Calculated properties

According to HSE06 on r²SCAN geometries, In$_2$O$_3$:Mn (Ia-3, [Mn] = 9.5×10²⁰ cm⁻³, 3.12% of In sites) (r2SCAN cell dimensions of the dopant-free crystal, periodic neutral dopants on 6-coordinate sites with O ligands, local point group 2, spin-orbit effects excluded) (remark: not checked against measurements; another form is close in energy, and other methods may prefer it) has a shift on doping of the lowest level into which the valence band edge splits (majority spin) of -0.066 eV, a spectral weight of the lowest level into which the valence band edge splits (majority spin) of 27 %, a shift on doping of the second-lowest level into which the valence band edge splits (majority spin) of 0.063 eV and a spectral weight of the second-lowest level into which the valence band edge splits (majority spin) of 66 %.

According to LAK on r²SCAN geometries, cubic SiC (3C, F-43m) with 3.12% of the carbon atoms replaced by beryllium (1.5×10²¹ cm⁻³) (periodic dopant array, charge state q = 0, cell fixed to the undoped r2SCAN lattice, local symmetry -42m, no SOC) (remark: not checked against measurements; another form is close in energy, and other methods may prefer it; the valence band edge is ill-defined) has a shift on doping of the lowest level into which the valence band edge splits (majority spin) of -0.317 eV, a spectral weight of the lowest level into which the valence band edge splits (majority spin) of 61 %, a shift on doping of the second-lowest level into which the valence band edge splits (majority spin) of 0.783 eV and a spectral weight of the second-lowest level into which the valence band edge splits (majority spin) of 36 %.

At the LAK on r²SCAN+rVV10 geometries level, Zr-doped 2H-MoS$_2$ (P63/mmc) with 4.17% of Mo sites substituted (7.7×10²⁰ cm⁻³) (bulk layered material, ordered neutral dopants, lattice constants fixed at pristine r2SCAN+rVV10 values, SOC neglected) (remark: not checked against measurements; its carriers just fill a band of the ordered array, and might be free in a random alloy) shows a shift on doping of the lowest level into which the valence band edge splits of -0.675 eV, a spectral weight of the lowest level into which the valence band edge splits of 10 %, a shift on doping of the second-lowest level into which the valence band edge splits of 0.128 eV and a spectral weight of the second-lowest level into which the valence band edge splits of 87 %.

According to r2SCAN meta-GGA, MgZnO2 (Pmc21) with Al on 3.12% of the Mg sites (6.6×10²⁰ cm⁻³) (ordered alloy, periodic array of neutral dopants, at the undoped r2SCAN lattice, no spin-orbit coupling) (remark: not checked against measurements) has a shift on doping of the lowest level into which the valence band edge splits of -0.054 eV, a spectral weight of the lowest level into which the valence band edge splits of 27 %, a shift on doping of the second-lowest level into which the valence band edge splits of 0.015 eV and a spectral weight of the second-lowest level into which the valence band edge splits of 64 %.

At the r2SCAN meta-GGA level, cubic SiC (3C, F-43m) with 3.12% of the carbon atoms replaced by cadmium (1.5×10²¹ cm⁻³) (periodic dopants in charge state q = 0, undoped lattice parameters from r2SCAN, w/o SOC) (remark: not checked against measurements; its carriers are neither clearly free nor bound) shows a shift on doping of the lowest level into which the valence band edge splits (majority spin) of -0.279 eV, a spectral weight of the lowest level into which the valence band edge splits (majority spin) of 82 %, a shift on doping of the second-lowest level into which the valence band edge splits (majority spin) of 1.911 eV and a spectral weight of the second-lowest level into which the valence band edge splits (majority spin) of 12 %.

At the LAK on r²SCAN geometries level, GaAlAs$_2$:Si (P-4m2, [Si] = 3.4×10²⁰ cm⁻³, 1.56% of As sites) (ordered alloy, neutral dopants in a periodic supercell, undoped r2SCAN lattice parameters, without SOC) (remark: not checked against measurements) shows a shift on doping of the lowest level into which the valence band edge splits of -0.318 eV, a spectral weight of the lowest level into which the valence band edge splits of 11 %, a shift on doping of the second-lowest level into which the valence band edge splits of 0.089 eV and a spectral weight of the second-lowest level into which the valence band edge splits of 88 %.

At the r²SCAN on r²SCAN+rVV10 geometries level, 2H-MoTe2 (P63/mmc) with Br on 2.08% of the Te sites (5.4×10²⁰ cm⁻³) (bulk layered crystal, periodic array of neutral dopants, at the undoped r2SCAN+rVV10 lattice, site symmetry m, no spin-orbit coupling) (remark: not checked against measurements; another form is close in energy, and other methods may prefer it) shows a shift on doping of the lowest level into which the valence band edge splits (minority spin) of -0.047 eV, a spectral weight of the lowest level into which the valence band edge splits (minority spin) of 32 %, a shift on doping of the second-lowest level into which the valence band edge splits (minority spin) of 0.022 eV and a spectral weight of the second-lowest level into which the valence band edge splits (minority spin) of 64 %.

At the TASK on r²SCAN geometries level, 4H-SiC (P63mc) doped with magnesium to 1.3×10²¹ cm⁻³ (2.78% of the carbon sites) (periodic array of neutral dopants, site beside 4 Si (quasi-cubic), at the undoped r2SCAN lattice, site symmetry 1, no spin-orbit coupling) (remark: not checked against measurements; another form is close in energy, and other methods may prefer it) shows a shift on doping of the lowest level into which the valence band edge splits of -0.150 eV, a spectral weight of the lowest level into which the valence band edge splits of 42 %, a shift on doping of the second-lowest level into which the valence band edge splits of -0.109 eV and a spectral weight of the second-lowest level into which the valence band edge splits of 43 %.

At the LAK on r²SCAN geometries level, BN in the cubic F-43m structure with 6.25% of the B atoms replaced by Cd (5.3×10²¹ cm⁻³) (periodic dopants in charge state q = 0, undoped lattice parameters from r2SCAN, w/o SOC) (remark: not checked against measurements; its carriers are neither clearly free nor bound; the valence band edge is ill-defined) shows a shift on doping of the lowest level into which the valence band edge splits (majority spin) of -0.887 eV, a spectral weight of the lowest level into which the valence band edge splits (majority spin) of 45 %, a shift on doping of the second-lowest level into which the valence band edge splits (majority spin) of 0.683 eV and a spectral weight of the second-lowest level into which the valence band edge splits (majority spin) of 41 %.

At the HSE06 on r²SCAN geometries level, Si$_3$Ge:In (P-4m2, [In] = 3.8×10²⁰ cm⁻³, 3.12% of Ge sites) (ordered alloy, neutral dopants in a periodic supercell, undoped r2SCAN lattice parameters, without SOC) (remark: not checked against measurements) shows a shift on doping of the lowest level into which the valence band edge splits of -0.395 eV, a spectral weight of the lowest level into which the valence band edge splits of 17 %, a shift on doping of the second-lowest level into which the valence band edge splits of 0.156 eV and a spectral weight of the second-lowest level into which the valence band edge splits of 82 %.

At the r2SCAN meta-GGA level, SiGe (space group F-43m) doped with V to 1.5×10²¹ cm⁻³ (6.25% substitution of Si) (ordered alloy, neutral dopants in a periodic supercell, undoped r2SCAN lattice parameters, without SOC) (remark: not checked against measurements) shows a shift on doping of the lowest level into which the valence band edge splits (majority spin) of -0.287 eV, a spectral weight of the lowest level into which the valence band edge splits (majority spin) of 77 %, a shift on doping of the second-lowest level into which the valence band edge splits (majority spin) of 1.761 eV and a spectral weight of the second-lowest level into which the valence band edge splits (majority spin) of 15 %.

At the r2SCAN meta-GGA level, ZnO (P63mc) with V on 1.39% of the Zn sites (5.9×10²⁰ cm⁻³) (periodic array of neutral dopants, at the undoped r2SCAN lattice, no spin-orbit coupling) (remark: not checked against measurements) shows a shift on doping of the lowest level into which the valence band edge splits (majority spin) of -0.286 eV, a spectral weight of the lowest level into which the valence band edge splits (majority spin) of 12 %, a shift on doping of the second-lowest level into which the valence band edge splits (majority spin) of 0.009 eV and a spectral weight of the second-lowest level into which the valence band edge splits (majority spin) of 82 %.

According to r2SCAN meta-GGA, hexagonal ZnO (P63mc) in which Lu substitutes for 1.39% of the Zn (dopant concentration 5.9×10²⁰ cm⁻³) (periodic dopants in charge state q = 0, undoped lattice parameters from r2SCAN, w/o SOC) (remark: not checked against measurements) has a shift on doping of the lowest level into which the valence band edge splits of -0.264 eV, a spectral weight of the lowest level into which the valence band edge splits of 11 %, a shift on doping of the second-lowest level into which the valence band edge splits of 0.012 eV and a spectral weight of the second-lowest level into which the valence band edge splits of 85 %.

At the TASK on r²SCAN geometries level, diamond (Fd-3m structure) in which aluminum substitutes for 3.12% of the carbon atoms (5.5×10²¹ impurities per cubic centimeter) (periodic dopants in charge state q = 0, undoped lattice parameters from r2SCAN, w/o SOC) (remark: not checked against measurements) shows a shift on doping of the lowest level into which the valence band edge splits of -1.670 eV, a spectral weight of the lowest level into which the valence band edge splits of 24 %, a shift on doping of the second-lowest level into which the valence band edge splits of 0.832 eV and a spectral weight of the second-lowest level into which the valence band edge splits of 70 %.

At the LAK on r²SCAN geometries level, 4H-SiC (P63mc) with Mn on 2.78% of the Si sites (1.3×10²¹ cm⁻³) (periodic array of neutral dopants, site beside 4 C (quasi-cubic), at the undoped r2SCAN lattice, site symmetry 3m, no spin-orbit coupling) (remark: not checked against measurements; another form is close in energy, and other methods may prefer it) shows a shift on doping of the lowest level into which the valence band edge splits (majority spin) of -0.124 eV, a spectral weight of the lowest level into which the valence band edge splits (majority spin) of 84 %, a shift on doping of the second-lowest level into which the valence band edge splits (majority spin) of 1.628 eV and a spectral weight of the second-lowest level into which the valence band edge splits (majority spin) of 11 %.

According to HSE06 on r²SCAN geometries, V-doped InGaZnO$_4$ (R3m, 11.1% of Zn sites substituted, 1.4×10²¹ cm⁻³) (Ga and Zn ordered into separate layers, periodic impurities in the neutral charge state, lattice vectors from r2SCAN before doping, SOC off) (remark: not checked against measurements) has a shift on doping of the lowest level into which the valence band edge splits (majority spin) of -0.165 eV, a spectral weight of the lowest level into which the valence band edge splits (majority spin) of 63 %, a shift on doping of the second-lowest level into which the valence band edge splits (majority spin) of 5.696 eV and a spectral weight of the second-lowest level into which the valence band edge splits (majority spin) of 11 %.

At the TASK on r²SCAN geometries level, CdTe (F-43m) with Sb replacing 3.12% of the Te atoms (4.5×10²⁰ cm⁻³) (non-SOC calculation, ordered array of charge-neutral dopants, undoped r2SCAN+rVV10 cell parameters) (remark: not checked against measurements) shows a shift on doping of the lowest level into which the valence band edge splits of -0.341 eV, a spectral weight of the lowest level into which the valence band edge splits of 18 %, a shift on doping of the second-lowest level into which the valence band edge splits of 0.165 eV and a spectral weight of the second-lowest level into which the valence band edge splits of 81 %.

At the r2SCAN meta-GGA level, Si$_3$Ge:Mg (P-4m2, [Mg] = 7.5×10²⁰ cm⁻³, 6.25% of Ge sites) (ordered alloy, neutral dopants in a periodic supercell, undoped r2SCAN lattice parameters, without SOC) (remark: not checked against measurements; its carriers are neither clearly free nor bound; the valence band edge is ill-defined) shows a shift on doping of the lowest level into which the valence band edge splits of -0.577 eV, a spectral weight of the lowest level into which the valence band edge splits of 24 %, a shift on doping of the second-lowest level into which the valence band edge splits of 0.283 eV and a spectral weight of the second-lowest level into which the valence band edge splits of 74 %.

At the r2SCAN meta-GGA level, diamond (Fd-3m structure) in which gallium substitutes for 1.56% of the carbon atoms (2.8×10²¹ impurities per cubic centimeter) (periodic dopants in charge state q = 0, undoped lattice parameters from r2SCAN, w/o SOC) (remark: not checked against measurements; its carriers are neither clearly free nor bound; the valence band edge is ill-defined) shows a shift on doping of the lowest level into which the valence band edge splits of -1.016 eV, a spectral weight of the lowest level into which the valence band edge splits of 33 %, a shift on doping of the second-lowest level into which the valence band edge splits of 0.669 eV and a spectral weight of the second-lowest level into which the valence band edge splits of 63 %.

At the LAK on r²SCAN geometries level, fluorine-doped cubic SrTiO$_3$ (space group Pm-3m), 1.23% O-site substitution, 6.2×10²⁰ cm⁻³ (periodic dopants in charge state q = 0, undoped lattice parameters from r2SCAN, w/o SOC) (remark: not checked against measurements; forms that distort the whole host were lower) shows a shift on doping of the lowest level into which the valence band edge splits of -0.203 eV, a spectral weight of the lowest level into which the valence band edge splits of 11 %, a shift on doping of the second-lowest level into which the valence band edge splits of -0.016 eV and a spectral weight of the second-lowest level into which the valence band edge splits of 88 %.

According to r2SCAN meta-GGA, AlP (F-43m) with Ge replacing 3.12% of the P atoms (7.6×10²⁰ cm⁻³) (periodic dopant array, charge state q = 0, cell fixed to the undoped r2SCAN lattice, local symmetry -43m, no SOC) (remark: not checked against measurements; another form is close in energy, and other methods may prefer it; its carriers are neither clearly free nor bound; the valence band edge is ill-defined) has a shift on doping of the lowest level into which the valence band edge splits (minority spin) of -0.233 eV, a spectral weight of the lowest level into which the valence band edge splits (minority spin) of 49 %, a shift on doping of the second-lowest level into which the valence band edge splits (minority spin) of 0.412 eV and a spectral weight of the second-lowest level into which the valence band edge splits (minority spin) of 50 %.

At the LAK on r²SCAN geometries level, GaAlAs$_2$:Cd (P-4m2, [Cd] = 6.8×10²⁰ cm⁻³, 6.25% of Ga sites) (ordered alloy, neutral dopants in a periodic supercell, undoped r2SCAN lattice parameters, without SOC) (remark: not checked against measurements) shows a shift on doping of the lowest level into which the valence band edge splits of -0.523 eV, a spectral weight of the lowest level into which the valence band edge splits of 9 %, a shift on doping of the second-lowest level into which the valence band edge splits of 0.122 eV and a spectral weight of the second-lowest level into which the valence band edge splits of 90 %.

At the HSE06 on r²SCAN geometries level, Zn$_2$SnO$_4$ (P$_{4122}$) with 6.25% of the Zn sites occupied by Si (1.5×10²¹ cm⁻³) (r2SCAN cell dimensions of the dopant-free crystal, periodic neutral dopants on 4-coordinate sites with O ligands, local point group 2, spin-orbit effects excluded) (remark: not checked against measurements; another form is close in energy, and other methods may prefer it) shows a shift on doping of the lowest level into which the valence band edge splits of -0.498 eV, a spectral weight of the lowest level into which the valence band edge splits of 9 %, a shift on doping of the second-lowest level into which the valence band edge splits of 0.028 eV and a spectral weight of the second-lowest level into which the valence band edge splits of 66 %.